First-principles data

When the (110) antifluorite lithium oxide surface (slab thickness = 11.3 Å) is calculated with vdW-DF3-opt1, the electron affinity is 1.7 eV. When a neutral vacant S site in YAlO2S [P4mm] (pure-element reservoirs, 40-atom supercell) is calculated with BLYP (remark: doubtful: it includes the strain energy of another functional's geometry), the formation energy is 4.2 eV. When the (010) CaMnF6 surface [C2/m] (slab thickness = 14.3 Å) is calculated with r2SCAN meta-GGA, the surface formation energy is 0.6 J/m^2. We ran TM on the (110) hafnia surface [C2/m] (slab thickness = 8.9 Å) and found that its E_vac − E_VBM is 7.1 eV. We ran TASK on TaFeTe2 [P3m1] and found that its magnetic moment is 0.2 Bohr magnetons per atom. We ran r2SCAN meta-GGA on a film, in (100) orientation, of BaPdInSn2 (≈10-Å-thick layer with the outermost In substituted by Cd, indices in the ordered crystal's lattice basis) (remark: doubtful) and found that its density of states within about 0.2 eV of the Fermi energy is 0.389 states/eV per atom. We ran r2SCAN meta-GGA on the (11-20) surface of Co4NiCu [P3m1] (6.1 Å film) and found that its workfunction is 4.4 eV. We ran SevenNet-l3i5 (machine-learned potential) on a neutral vacant O site (5-fold site) in CaH2O2-II (pure-element reservoirs, 40-atom supercell) and found that its formation energy is 4.2 eV. When the (100) CsGdTe4 surface [P4/nbm] (slab thickness = 10.2 Å) is calculated with r2SCAN meta-GGA, the largest single-site spin moment (m_max) is 6.808 μ_B. We ran DFT-LDA on Mg2Zn5FeSe4Te4 [P3m1] (pair in the far arrangement) and found that its net μ_spin per cell is 8.001 μ_B and its largest single-site spin moment (m_max) is 3.127 μ_B. When a neutral vacant Se site in a sheet of nickel diselenide (supercell of 36 atoms, under selenium-rich conditions) is calculated with vdW-DF3-opt1 (remark: doubtful: it includes the strain energy of another functional's geometry), the formation energy is 0.8 eV. We ran DFT-LDA on the (11-20) MgCuS2 surface [P3m1] (slab thickness = 3.8 Å) and found that its calculated band gap is 0.0 eV. We ran DFT (PBEsol) on a neutral vacant As site (site 1 of 2) in Al4NAs3 [C2] (pure-element reservoirs, 48-atom supercell) and found that its formation energy is 1.3 eV. When the (100) SrAs surface [Immm] (slab thickness = 6.9 Å) is calculated with PET-OMAD-S (machine-learned potential), the surface formation energy is 0.6 J/m^2. When the (100) ZrNiCuSi2 surface [I-4m2] (slab thickness = 3.7 Å) is calculated with HISS+SOC, the density of states within about 0.2 eV of the Fermi energy is 0.266 states/eV per atom. When substitutional Sn on the Zr site in Y3Zr2N4 [P-3m1] (site fraction 1/8) is calculated with r²SCAN+rVV10, the density of states within about 0.4 eV of the Fermi energy is 0.391 states/eV per atom. When BaAg2TiF8 [P2/m] is calculated with HSE06 hybrid DFT, the calculated largest eigenvalue gap in the neighborhood of the Fermi level is 4.115 eV and the calculated HOMO-LUMO gap is 4.115 eV. When Hf3Pd3Zn2 [P63/mcm] is calculated with r²SCAN+rVV10 (remark: doubtful: the average over energy may be far from the value at the Fermi level itself, and can even change the other way), the density of states within about 0.4 eV of the Fermi energy is 0.593 states/eV per atom. When the (110) surface of SrPS4 [P-1] (10.8 Å film) is calculated with HSE12, the calculated band gap is 3.8 eV. We ran r²SCAN+D4 on a neutral vacant Br site in Sr2TeBr2 [P-3m1] (pure-element reservoirs, 30-atom supercell) (remark: doubtful: it includes the strain energy of another functional's geometry) and found that its formation energy is 4.3 eV. When the (001) LuAP surface [Pnma] (slab thickness = 10.2 Å) is calculated with HSEsol, the E_vac − E_VBM is 7.2 eV. When the (100) GdPdSb2 surface [P4/nmm] (slab thickness = 8.8 Å) is calculated with DFT (PBEsol), the workfunction is 4.0 eV. We ran DFT-LDA on a neutral vacant Zn site (site 6 of 7) in ordered Cd0.125Zn0.875O [P3m1] (supercell of 64 atoms) (remark: doubtful: the moment doesn't fit the electron count, so bands are partly filled on this k-mesh) and found that its net μ_spin per cell is 1.465 μ_B and its largest single-site spin moment (m_max) is 0.269 μ_B. We ran r2SCAN meta-GGA on substitutional Cu on the Ni site in IrNi2 [I4/mmm] (site fraction 1/18) and found that its lattice parameter a is 2.630 angstrom, its unit-cell edge length c is 10.27 angstrom, its average nearest-neighbor distance at the 12-coordinate dopant site is 2.564 angstrom and its change in cell volume per atom is 0.349 %. We ran r²SCAN+rVV10 on ordered ReSe0.5Te1.5 [P-1] and found that its lattice parameter a is 6.949 angstrom, its b-axis length is 7.121 angstrom and its unit-cell edge length c is 7.156 angstrom. When the (010) Ca3Zn2As4 surface [C2/m] (slab thickness = 8.2 Å) is calculated with r²SCAN+SOC (remark: doubtful: the gap is so narrow that the bands may be crossed or inverted), the calculated band gap is 0.1 eV. We ran r²SCANh on substitutional S on the As site (site 1 of 2) in ordered In0.125Al0.875P0.75As0.25 [Cm] (site fraction 1/4) and found that its calculated largest eigenvalue gap in the neighborhood of the Fermi level is 1.740 eV and its calculated HOMO-LUMO gap is 0.000 eV. We ran HSE06 hybrid DFT on a neutral Se vacancy (site 1 of 2) in Pb8Se3Te5 [P-4m2] (32-atom cell) and found that its calculated HOMO-LUMO gap is 0.000 eV. We ran SG4 on the (11-20) AgNiS2 surface [P63/mmc] (slab thickness = 6.6 Å) and found that its density of states within about 0.2 eV of the Fermi energy is 0.718 states/eV per atom. We ran r²SCAN+SOC on a neutral B interstitial defect in Sc4BiTe2Se [P2/m] (pure-element reservoirs, 32-atom supercell) (remark: doubtful: it includes the strain energy of another functional's geometry) and found that its formation energy is 2.3 eV. When substitutional Ga on the Pt site in CrPtPd6 [P4/mmm] (site fraction 1/4) is calculated with DFT (PBEsol) (remark: doubtful), the net μ_spin per cell is 9.018 μ_B. When a neutral P-on-As antisite defect (site 4 of 4) in Al4B3P3As4 [R3m] (supercell of 56 atoms) is calculated with r2SCAN meta-GGA, the average outward movement of the atoms coordinating the defect site is -0.069 angstrom and the greatest distance moved by any host atom is 0.069 angstrom.